According to harmonic transition-state theory on RPBE//rev-vdW-DF2, the decomposition of surface-bound HCOOH to surface-bound HCOO and H on Mo(110) with 3.6 coadsorbed PF₃ per nm² (1.12 nm² cell) (remark: any barrier to entering the layer is left out) has a log10 of the probability of reaction per impinging gas molecule at 300 °C, provided the layer does not block it of -2.9.
At the RPBE at r2SCAN's lattice level, a complex of an As-on-Te substitution and a P-on-Te substitution (As_Te–P_Te) in CdTe (charge +2, C1 symmetry) (remark: the defect has a further local mode, which wasn't calculated) shows a defect bond length d_P-As from a single-k-point calculation in the 64-site supercell of 2.351 Å.
According to rev-vdW-DF2, the reaction Ni(tmeda)Cl2(g) + 1/5 (CH3)3CNH2(g) → Ni(s) + 4/5 tmeda(g) + 7/10 C2H4(g) + 3/5 HCN(g) + 2 HCl(g) (tmeda: tetramethylethylenediamine) (remark: this method missed its lab check, putting depositions too far uphill) has a ΔE_rxn (electronic) of 2.55 eV, a Gibbs free energy of reaction at 200 °C and 1 bar partial pressure of each gas of -0.09 eV, a Gibbs free energy of reaction at 300 °C and 1 bar partial pressure of each gas of -0.55 eV and a Gibbs free energy of reaction at 400 °C and 1 bar partial pressure of each gas of -1.02 eV.
At the HSE06-D3//r2SCAN+rVV10 level, SiHMe3 adsorbed on fluorinated bixbyite In2O3(111), with 3.4 bridging F per nm² (coverage 0.56 per nm², intact) (remark: not checked against measurements; at best metastable, as a reacted form is lower in r2SCAN+rVV10) shows an energy of adsorption, negative when adsorption is favorable of -0.96 eV.
According to PBEsol + non-self-consistent spin-orbit coupling on rescaled r2SCAN geometries, a free-standing (100) nanofilm (thickness 1.13 nm) of HfN in Fm-3m (5 atomic layers, 300 K, current along [011]) (remark: not checked against measurements) has a ballistic conductance per unit width of 13.6 G₀/nm, a ballistic conductance per unit area of 0.939 ×10¹⁵ S/m², a ballistic conductance per unit area normalised by its bulk value of 0.819 and a conductivity relative to bulk at the same constant relaxation time of 0.715.
At the DD-PBE0 on HSE06 geometries level, a complex of a Lu-on-Hf substitution and a Nb-on-Hf substitution (Lu_Hf–Nb_Hf) in monoclinic HfO₂ (charge +1, spin 1/2, about C1 symmetry, nucleus: Hf with 7 O at 2.03 to 2.29 Å, 2.14 Å from the atom with the most spin) (remark: the isotropic part lacks core polarization) shows a Hf-177 isotropic HFCC of -17.7 MHz and a dipolar ¹⁷⁷Hf hyperfine coupling constant T (A∥ = a_iso + 2T) of -0.77 MHz.
At the LAK on r2SCAN geometries level, a Ga atom (bonded to 4 O; 3.44 Å from the defect) at an O vacancy with one H 2.6 Å away (charge -1; as H on metal; the missing O was bonded to 2 In and 1 Ga; the metals nearest to the vacant site are In at 1.4 Å, In at 1.9 Å, Ga at 2.2 Å, In at 3.4 Å and In at 3.4 Å) in non-crystalline In-Ga oxide of metal composition In:Ga = 2:1 (remark: such values missed their lab check; a learned potential made the glass; metals trap two of the electrons, and in HSE06 such forms are almost never as stable as charge +1) shows a gallium-71 quadrupolar coupling C_Q of -14.0 MHz.
According to transition-state theory with Eckart tunneling on ωB97M-V//ωB97X-D3(BJ), the reaction of BBr₃ with Si₂Cl₆ to form BBr₂SiCl₃ and SiBrCl₃ in the gas phase (remark: not checked against measurements) has a base-10 logarithm of the high-pressure-limit probability of reaction per collision at 100 °C of -39.4, a base-10 logarithm of the high-pressure-limit probability of reaction per collision at 200 °C of -32.4, a base-10 logarithm of the high-pressure-limit probability of reaction per collision at 300 °C of -27.9 and a base-10 logarithm of the high-pressure-limit probability of reaction per collision at 400 °C of -24.6.
According to HSE06-D3(BJ)//r2SCAN+rVV10, the etch step *GaBr + Br2(g) → *GaBr-Br + Br (on 1 As), where Br is shared with Ga (Br2 splitting its Br-Br bond; once the site has reacted with 1 Br2) on clean GaAs(110) surface (1.35 nm² cell) (remark: its k-points omit Γ, so the gap may be too wide) has a calculated energy gap E_g of the thin slab with its surface states prior to the reaction of 2.04 eV, an E_HOMO − E_vac of the slab before reaction of -6.09 eV, a vacuum-referenced lowest unoccupied eigenvalue of the slab prior to the step of -4.04 eV and a calculated electronic band gap of the product-adsorbed thin slab, with surface states included of 1.94 eV.
According to HSE, Al on Si's site next to Si on N's site in beta-Si3N4 in P63/m (on the N site with 3 Si neighbours at a mean 1.73 Å, net spin 1 μB at charge +3 and 0 μB at charge +2, in a metastable form at charge +2) (remark: one charge is never the lowest (negative U); such barriers missed their lab check, and real ones can be far lower) has a classical thermal barrier for hole capture from the 1D configuration-coordinate model, starting charge state +2 of 0.08 eV and an E_b (Marcus), hole capture, q = +2 of 0.08 eV.
According to r2SCAN+rVV10, the reaction W-O + H2S → W-SH + H-O of one molecule with one W-O bond in glassy WO₃ (at one 1.7 Å bond picked for a low transition state, with the attacked W bonded to 4 O, and the leaving O to 1 W, at the transition state) (remark: a learned potential made the glass; other bonds change too; its cells are open ones, with large voids; the attacked bond doesn't fully break) has a Bader effective charge of the W being attacked of 2.94 e, a Bader charge on the leaving O atom of -0.97 e, a Bader effective charge of the S atom originating from the molecule of -0.29 e and a q_Bader(transferred H) of 0.46 e.
According to r²SCAN, the Ia-3 phase of In₂O₃ with molybdenum incorporated at 1.56% of its indium sites (4.8×10²⁰ dopants per cm³) (periodic array of neutral dopants, site beside 6 O, at the undoped r2SCAN lattice, site symmetry -3, no spin-orbit coupling) (remark: the same calculation in HSE06 missed its lab check; another form is close in energy, and other methods may prefer it; dopant states pin the Fermi level, so the carrier count is an estimate) has an E_F − E_V of 2.175 eV, an absorption-edge blueshift of 0.526 eV, a conduction-electron optical mass m_opt of 0.285 m₀ and an ω_p (unscreened) of 0.911 eV.
According to HSE, a missing Zr atom (v_Zr) in ZrSiO₄ in I4₁/amd (net spin 0 μB at charge 0 and 1 μB at charge -1, in a metastable form at charge -1) (remark: a lower electronic state was found; one charge is never the lowest (negative U); the carrier changes its orbital on the way; such barriers missed their lab check, and real ones can be far lower) has a Marcus activation energy for electron capture by the defect in charge state 0 of 0.13 eV, a classical thermal barrier for hole capture from the 1D configuration-coordinate model, starting charge state -1 of 0.00 eV and an E_b (Marcus), hole capture, q = -1 of 0.06 eV.
At the HSE06 ΔSCF on r2SCAN geometries level, a complex of a F-on-N substitution and a Mg-on-Ga substitution (F_N–Mg_Ga) in GaN (charge -1, atom: Mg with 1 F at 1.91 Å and 3 N at 2.00 to 2.02 Å, part of the defect) (remark: such values missed their lab check, which had only other elements; the frozen core may make Mg's shifts 10 to 20% too large) shows a Mg 2p BE shift referenced to the magnesium-on-gallium defect with charge -1 of 0.65 eV.
At the r2SCAN+rVV10 on r2SCAN geometries level, (111) cleavage with O occupying interstitial sites on the fracture plane in CoSi₂ in Fm-3m (fluorite-type structure, 2.05 O per nm² or 1 per 4 primitive cells of the plane, neutral cell, cut between atomic planes 1.53 Å apart, with Si outermost on both sides) (remark: not checked against measurements) shows a change in relaxed work of separation per O atom (bulk-to-surface segregation energy, negative if embrittling) of -1.44 eV, a relative change in relaxed work of separation with respect to the pure crystal of -12.3 % and a relaxed work of separation W_sep (both surfaces combined) of 3.37 J/m^2.
At the PBEsol on HSE06 geometries level, Hf on Al's site in wurtzite AlN in P63mc (charge 0, spin 1/2, about Cs symmetry, nucleus: N with 3 Al at 1.87 to 1.90 Å and 1 Hf at 2.10 Å, 2.1 Å from the atom with the most spin) (remark: rough, as it's sensitive to the k-mesh) shows an a_iso(¹⁴N) of 7.09 MHz and a ¹⁴N anisotropic hyperfine constant b (A∥ = a + 2b) of 1.12 MHz.
According to HISS, a complex of a Si-on-C antisite and a F interstitial (Si_C–Fᵢ) in 4H-SiC (on the hexagonal site of C, net spin 0 μB at charge +1 and 1 μB at charge 0, in a metastable form at charge +1) (remark: one charge is never the lowest (negative U); one vibration describes it poorly; such barriers missed their lab check, and real ones can be far lower) has a classical thermal barrier for hole capture from the 1D configuration-coordinate model, starting charge state 0 of 0.27 eV.
According to PBEsol ΔSCF on r2SCAN+rVV10 geometries, a Nb atom (bonded to 5 Cl, and to 3 O of the surface) of intact adsorbed NbCl5 on bare α-Al2O3(0001) (coverage 0.73 per nm²) (remark: not checked against measurements; at best metastable, as a reacted form is lower; less sure, as electrons probably drifted into a level that the hole pulls down; less sure for a transition metal in a compound) has a ΔBE(Nb 3d5/2) vs. gas-phase NbCl₅ (reference Nb bonded to 5 Cl) of -1.67 eV.
According to ωB97M-V//ωB97X-D3(BJ), the gas-phase protolysis Sc(Me-amd)3 + H2O2 → Sc(Me-amd)2(OOH) + HMe-amd (HMe-amd: N,N'-dimethylacetamidine, Me-amd: N,N'-dimethylacetamidinate) (remark: this method missed its lab check on transition metals' reaction enthalpies) has an enthalpy change of the reaction at 298 K of -14.2 kJ/mol, a molar Gibbs energy change on reaction at 100 °C and a pressure of 1 bar of -26.8 kJ/mol, a molar Gibbs energy change on reaction at 200 °C and a pressure of 1 bar of -31.0 kJ/mol, a molar Gibbs energy change on reaction at 300 °C and a pressure of 1 bar of -35.3 kJ/mol and a molar Gibbs energy change on reaction at 400 °C and a pressure of 1 bar of -39.8 kJ/mol.
At the RPBE//rev-vdW-DF2 level, SiF3N(CH3)2 adsorbed on Si/Ti-terminated Ti5Si3(0001) (remark: the same calculation in rev-vdW-DF2 missed its lab check; the program warned about an electronic state) shows an E_ad (negative = bound) of -0.68 eV and a formation energy against CH₄(g), NH₃(g), SiH₄(g), HF(g) and H₂(g) of -2.32 eV.
At the r2SCAN on HSE06 geometries level, a Co-on-Zr substitution (Co_Zr) in monoclinic ZrO₂ in P2₁/c (charge +2, spin 5/2, about C1 symmetry, nucleus: O with 1 Co at 1.73 Å and 2 Zr at 2.26 Å, 1.73 Å from the atom with the most spin) (remark: a lower, rearranged state exists; the ground state is unsure) shows an e²qQ/h for ¹⁷O of -3.34 MHz and a ∫(ρ↑ − ρ↓) dV over the atom's Voronoi cell of 0.390 electrons.
According to PBEsol (partly with r2SCAN force constants) + T-matrix and Boltzmann transport, a substitutional I dopant (I_Ge) in Ge (charge +1, no free-carrier scattering, 1e20 defects/cm³) (remark: the same calculation in r2SCAN missed its lab check on dopants that give free carriers; rough, as its electronic state depends on the k-points; the host's gap nearly or wholly closes in this functional; the force constants are rough) has a phononic thermal conductivity k_ph at 200 K of 30.1 W/(m K), a phononic thermal conductivity k_ph at 400 K of 18.3 W/(m K) and a phononic thermal conductivity k_ph at 600 K of 13.2 W/(m K).
According to transition-state theory on r2SCAN+rVV10, the reaction Ca-O + H2 → Ca-H + H-O of one molecule with one Ca-O bond in amorphous CaMgSi2O6 (at one 2.33 Å bond picked as typical, with the attacked Ca bonded to 8 O, and the leaving O to 1 Si, 1 Mg and 2 Ca at angles of 84°, 91° and 140° to the bond) (remark: not checked against measurements; a learned potential made the glass; other bonds change too; the search is unsure in glasses with a metal; rough, as the saddle's unstable mode wasn't resolved; no tunnelling or back reaction) has a common logarithm of the rate per bond in s⁻¹ at sorption equilibrium with 1 bar of gas at 400 °C of -9.8 and a common logarithm of the rate per bond in s⁻¹ at sorption equilibrium with 1 bar of gas at 900 °C of -3.0.
At the HSE level, a Ni-on-Ti substitution (Ni_Ti) in rutile TiO₂ (net spin 2 μB at charge +2 and 1 μB at charge +1) (remark: the same atoms are lower as another defect; the spin is unsure; one charge is never the lowest (negative U); depends on the cell's size; such energies were too low in their lab check) shows a vertical luminescence energy for conduction-band electron capture, initial defect charge +2 of 1.95 eV.